Computed values

1. a Si vacancy near the interface of pseudomorphic Si0.5Ge0.5 on Si(001), 2.0 Å into the Si from interface 1, at a site bonded to 4 Si: TASK (remark: one site in one model; a nearby site is lower; a lower state of another sort isn't counted; the same calculation in HSE06 missed its lab check) 0/-2 CTL relative to the Si<sub>0.5</sub>Ge<sub>0.5</sub> VBM 0.11 eV
2. Si dangling-bond defect backed by Ge, O and Si, one each, near the interface of HfO<sub>2</sub>/SiO<sub>2</sub> on Si<sub>0.5</sub>Ge<sub>0.5</sub>(001) strained to Si, lower Si<sub>0.5</sub>Ge<sub>0.5</sub> (001) face against SiO<sub>2</sub>, interface 4, 0.4 Å into Si<sub>0.5</sub>Ge<sub>0.5</sub>: HSE06 hybrid DFT (remark: one site in one model; this method failed its lab check on Si and SiC) 0/-1 CTL relative to the Si<sub>0.5</sub>Ge<sub>0.5</sub> VBM 0.51 eV
3. SiO<sub>2</sub> on biaxially strained Si<sub>0.5</sub>Ge<sub>0.5</sub>(001) (in-plane lattice constant of Si), Si dangling bond (backed by two Si and one Ge, a model of the Pb1 centre) near the interface, distance from interface 1 into the Si<sub>0.5</sub>Ge<sub>0.5</sub>: 1.0 Å: HSE06 hybrid DFT (remark: one site in one model; this method failed its lab check on Si and SiC) 0/-1 CTL relative to the Si<sub>0.5</sub>Ge<sub>0.5</sub> VBM 0.51 eV, distance below the Si<sub>0.5</sub>Ge<sub>0.5</sub> CBM of the Fermi level at which charge states 0 and -1 have equal formation energy 0.23 eV, (0/-1) charge transition level above the VBM of amorphous SiO<sub>2</sub> 4.50 eV, (0/-1) charge transition level below the CBM of amorphous SiO<sub>2</sub> 2.97 eV